Calculations on a neutral Ag antisite on the Al site (Ag_Al) (next to 4 Ag and 8 Al) in AgAl₃ in Cmmm (32-atom cell) with PBEsol yield a density of states within about 0.4 eV of the Fermi energy of 0.357 states/eV per atom. With revPBE+D3(BJ), we obtain for a (112̄0) slab of LiCuS in P6₃/mmc (9.7 Å film) a valence band maximum below the vacuum level of 5.3 eV. Calculations on Sn substituting for Al in AlB2P2As in Imm2 (1 in 5) with PBE yield a calculated energy of the lowest unoccupied state relative to the highest occupied state of 0.000 eV. Calculations on a (100) slab of NbW₂ in I4/mmm (6.4 Å film) with PBE yield a mean NN distance of 2.645 Å, a distance between the top and bottom atomic planes of the slab of 4.934 Å and a min. internuclear distance of 2.563 Å. Calculations on a neutral Ga antisite on the Sc site (Ga_Sc) (site 2 of 2) in Sc₂InGaO₆ in Cm (30-atom cell, from the pure elements) with SevenNet-l3i5 (machine-learned potential) yield an E_form of 4.1 eV. With PBE, we obtain for a (001) slab of alpha-cristobalite silica in P4₃2₁2 (5.3 Å film) a valence band maximum below the vacuum level of 7.9 eV. Experimentally, SiO2 (amorphous) has an ionisation energy of 9.4 eV. Calculations on a neutral Al vacancy (V_Al) in InAlPAs in R3m (28-atom cell, from the pure elements) with PBE+D3(BJ) (remark: doubtful: it includes the strain energy of another functional's geometry) yield an E_form of 4.0 eV. With PBEsol, we obtain for a N dopant on an O site (N_O) (site 1 of 2) in InGaAl₂O₆ in R3 (16.7% N) a M_tot per cell of 1 Bohr magnetons and a maximum site-projected spin moment of 0.494 Bohr magnetons. With r²SCAN, we obtain for magnesium cobaltite in Fd3̄m a cell parameter a of 8.081 Å. Measurements on it find a = 8.13 Å (H1_1 (spinel type), diffraction). Calculations on a (110) slab of ordered Cd₀.₅Hg₀.₅S in Pmn2₁ (14.6 Å film) with HSE06@PBE yield a valence band maximum below the vacuum level of 6.3 eV. With PET-MAD-S 1.6 (machine-learned potential), we obtain for PdAsBr in P212121 a G_H of 14.40 GPa, an aggregate Young's modulus Y (VRH) of 39.40 GPa and an ω_max(Γ) of the simulation cell of 227.2 1/cm. Calculations on a sheet of CrOCl with PBE+U yield a maximum site-projected spin moment of 2.994 Bohr magnetons. With PBEsol, we obtain for neutral Cu at an interstitial site (Cuᵢ) in ordered CdS₀.₇₅Se₀.₂₅ in P3m1 (32-atom cell, from the pure elements) an E_form of 1.8 eV. With PET-OMat-S (machine-learned potential), we obtain for a (100) slab of tetragonal rutile vanadium dioxide (4.6 Å film) an E_surf of 1.0 J/m2. Calculations on Al₃Ta₃N₈ in Pm with vdW-DF yield a calculated largest eigenvalue gap in the neighborhood of the Fermi level of 1.509 eV and a calculated energy of the lowest unoccupied state relative to the highest occupied state of 1.509 eV. With r²SCAN, we obtain for a Ga dopant on an Al site (Ga_Al) (5-fold site) in alumina in R3m (1 in 14) a calculated largest eigenvalue gap in the neighborhood of the Fermi level of 4.756 eV and a calculated energy of the lowest unoccupied state relative to the highest occupied state of 4.756 eV. When undoped Al2O3 (α, R-3c) is measured, the band gap is 8.8 eV (300 K).